Calculated properties

With DFT-HSE06, we obtain for a complex of Ge on the Y site and Hf on the Y site in cubic yttria (lowest-energy configuration for each charge state) (remark: not checked against measurements) a (-2/-1) defect level above the top of the valence band of 5.10 eV, a pressure coefficient of the (-1/-2) charge transition level with respect to the valence band edge of 26 meV/GPa and a pressure coefficient of E<sub>C</sub> − ε(-1/-2) of 3 meV/GPa.
Calculations on a complex of a substitutional Sb impurity and an interstitial C atom in Si (silicon) (spin magnetic moments of 0 and 1 μB in charge states +1 and 0, respectively) with DFT-HSE06 (remark: such energies were too low in their lab check) yield a classical (Franck-Condon) emission energy for radiative electron capture at charge +1 of 0.37 eV, a vertical photoionization energy for electron emission from charge state 0 of 0.66 eV, a vertical photoluminescence energy for hole capture at charge 0 of 0.48 eV and a vertical optical ionization energy, hole to the valence band, initial charge state +1 of 0.77 eV.
With transition-state theory with Eckart tunneling on ωB97M-V//ωB97X-D3(BJ), we obtain for the metathesis reaction Pt(CH<sub>2</sub>CHCH<sub>2</sub>)<sub>2</sub> + AlH<sub>3</sub> → PtH(CH<sub>2</sub>CHCH<sub>2</sub>) + AlH<sub>2</sub>(CH<sub>2</sub>CHCH<sub>2</sub>) in the gas phase (remark: not checked against measurements; in ωB97M-V at 300 °C it's limited by the products' separation, so only an upper bound; a lower saddle may exist; overstated, as the saddle lies below the reactants; the pair may be trapped as a complex) a log10 per-collision reaction probability (HPL, 100 °C) of -8.8, a log10 per-collision reaction probability (HPL, 200 °C) of -6.3, a log10 per-collision reaction probability (HPL, 300 °C) of -4.7 and a log10 per-collision reaction probability (HPL, 400 °C) of -3.6.
With r²SCAN on HSE06 geometries, we obtain for a complex of O on the P site and an interstitial H atom in GaP (gallium phosphide) (charge +1, spin 1/2, about Cs symmetry, nucleus: P with 4 Ga at 2.35 to 2.36 Å, 5.82 Å from the atom with the most spin, mean of 2 alike) (remark: this charge is never the stable one; the isotropic part lacks core polarization) an isotropic component of the phosphorus-31 hyperfine tensor of 40.5 MHz and a b(³¹P) (A∥ = a + 2b) of 5.94 MHz.
Calculations on a complex of N on the O site and Ti on the Zr site in monoclinic zirconium dioxide (charge +2, spin 1/2, on the O site with 3 Zr at a mean 2.09 Å, about C1 symmetry, nucleus: Ti with 6 O at 1.92 to 2.28 Å and 1 N at 2.02 Å, part of the defect, 2.02 Å from the atom with the most spin) with DFT-HSE06 (remark: not checked against measurements) yield a nuclear quadrupole coupling constant C<sub>Q</sub> of ⁴⁷Ti of -40.3 MHz and an asymmetry of the EFG tensor of 0.48.
With G0W0@ωB97X-D3(BJ)//ωB97X-D3(BJ), we obtain for gaseous SnMe(OH)2 (name: dihydroxo(methyl)tin) (remark: not checked against measurements) a binding energy of occupied level 7, counted from the highest, with levels of like energy grouped of 12.2 eV, a binding energy of occupied level 8, counted from the highest, with levels of like energy grouped of 13.4 eV, a binding energy of occupied level 9, counted from the highest, with levels of like energy grouped of 13.9 eV, a binding energy of occupied level 10, counted from the highest, with levels of like energy grouped of 14.6 eV, a binding energy of occupied level 11, counted from the highest, with levels of like energy grouped of 16.1 eV and a binding energy of occupied level 12, counted from the highest, with levels of like energy grouped of 17.1 eV.
With binary-encounter-Bethe (BEB) theory on G0W0 levels//ωB97X-D3(BJ), we obtain for gaseous PdMe (name: methylpalladium) (remark: not checked against measurements) an ionization rate constant K<sub>iz</sub> for Maxwellian electrons at T<sub>e</sub> = 2 eV of 7.2e-16 m³/s, an ionization rate constant K<sub>iz</sub> for Maxwellian electrons at T<sub>e</sub> = 3 eV of 4.4e-15 m³/s, an ionization rate constant K<sub>iz</sub> for Maxwellian electrons at T<sub>e</sub> = 5 eV of 2.2e-14 m³/s and an ionization rate constant K<sub>iz</sub> for Maxwellian electrons at T<sub>e</sub> = 10 eV of 9.3e-14 m³/s.
Calculations on an N atom (in C8H26HfN4; bonded to 2 C and Hf; one of 2 alike) of reacted Hf(NMe2)4 (turned into C8H26HfN4 (with H2 from the slab, on O)) on a-Ta<sub>2</sub>O<sub>5</sub> (4.7 OH/nm²) (0.79 nm⁻² coverage) with r²SCAN ΔSCF on r²SCAN+rVV10 geometries (remark: not checked against measurements; one small patch, and a learned potential made the glass; the surface is metastable, as it has a lower form; other products may be lower) yield a N 1s core-electron binding energy shift (ΔCEBE) relative to N coordinated by 2 C and one Hf in the free TDMAH molecule of -0.23 eV, a ΔBE_initial(N 1s) relative to N bound to 2 C and Hf in gas-phase TDMAHf of 0.79 eV and a final-state relaxation part of the N 1s chemical shift relative to N bonded to 2 C and one Hf in an isolated Hf(NMe2)4 molecule of -1.02 eV.
With ωB97M-V/C-PCM//B3LYP-D4, we obtain for the Zn-O cleavage step in wet etching of In, Ga, Zn or Sn oxide (e.g. IGZO or ITO) with aqueous HCl (cluster model Zn(OH)(H<sub>2</sub>O)<sub>2</sub>-OSn(OH)<sub>3</sub>) (with 3 extra waters treated explicitly, 1 mol L⁻¹ preassembled etchant, metal first coordinates the incoming group) (remark: this method missed its lab check; the metal has fewer neighbors than in many solids, so may react far more easily than its film; the metal may hold too few waters; ωB97M-V's barriers on metals are below measured ones; forms with a further bridge, which can be much lower, were left out) an activation free energy at 25 °C (largest rise from the reactants or any earlier minimum) of 29.7 kJ mol⁻¹ and a log10 of the Eyring rate constant per bond (s⁻¹) at 25 °C and 1 M preassociated etchant of 7.6.
Calculations on an O atom (bonded to 1 In and 3 Zn; to 1 In and 2 Zn without the defect; 3.93 Å from the defect) at interstitial H (charge +1; as a hydroxyl; nearest metals Zn at 2.2 Å, In at 2.5 Å, Zn at 2.5 Å, In at 2.5 Å and In at 2.6 Å) in a-In–Ga–Zn–O with cation ratio In:Ga:Zn = 5:1:6 with DFT-r2SCAN (remark: such values missed their lab check; a learned potential made the glass) yield a ¹⁷O quadrupolar coupling constant C_Q of -3.11 MHz and an asymmetry η<sub>Q</sub> of the quadrupole coupling tensor of 0.45.
Calculations on a C atom (bonded to 2 H, N and C; C-N 1.47 Å, C-C 1.52 Å; one of 2 alike) of intact adsorbed SiH2(NEt2)2 on NiSi(010) (clean surface, Pnma indexing, b = shortest axis) (0.44 nm⁻² coverage) with r²SCAN+rVV10 (remark: the thin slab distorts; the surface is metastable, as it has a lower form) yield a shortest C-H bond distance of 1.09 Å, a largest bond length d(C–H) of 1.10 Å and a vertical distance above the highest heavy atom of the adsorbate-free surface of 4.2 Å.
With DFT-HSE06, we obtain for a complex of Al on the Hf site and Sc on the Hf site in HfZrO<sub>4</sub> (HZO) [Pc, No. 7] (polar orthorhombic phase, Hf and Zr in alternate (001) planes, charge -1, spin 1/2, about C1 symmetry, nucleus: O with 1 Sc at 2.04 Å, 1 Zr at 2.11 Å and 1 Hf at 2.16 Å, 2.81 Å from the atom with the most spin) (remark: this charge is never the stable one) a p-projected spin magnetization within the atom's PAW sphere of 0.030 electrons.